DFT results

r²SCAN+rVV10 gives Al0.83Sc0.17N (wurtzite), Lu content 4.17% of cation sites (stress-free, one quasi-random Al38Sc8Lu2N48 cell, uniform polarization reversal through the layered hexagonal structure) a mean anion travel with respect to the cation sublattice of 1.129 angstrom and a mean effective charge of an anion over its switching displacement of -2.98 e.
r²SCAN+rVV10 predicts that Sr-substituted polar orthorhombic HfO2 with Sr on 3.12% of cation sites and 1.56% of the O sites vacant to compensate it ((001) film at +3% biaxial strain, one quasi-random Hf31SrO63 cell, uniform polarization reversal with oxygen crossing the cation planes, through Pbcm) has a mean anion travel with respect to the cation sublattice of 0.759 angstrom and a mean effective charge of an anion over its switching displacement of -2.11 e.
r²SCAN+rVV10 predicts that the polar o-phase of ZrO2 (Pca2_1) with Ge substituting 3.12% of the cations and 3.12% of the O sites left vacant without charge compensation (stress-free, one quasi-random Zr31GeO62 cell, uniform polarization reversal with oxygen crossing the cation planes, through Pbcm) has a mean anion travel with respect to the cation sublattice of 0.727 angstrom and a mean effective charge of an anion over its switching displacement of -2.06 e.
r²SCAN+rVV10 predicts that polar o-Hf0.5Zr0.5O2 co-doped on the cation sublattice with Al (6.25%) and Ta (6.25%) (stress-free, one quasi-random Hf14Zr14Al2Ta2O64 cell, uniform polarization reversal with oxygen crossing the cation planes, through Pbcm) has a mean anion travel with respect to the cation sublattice of 0.755 angstrom and a mean effective charge of an anion over its switching displacement of -2.03 e.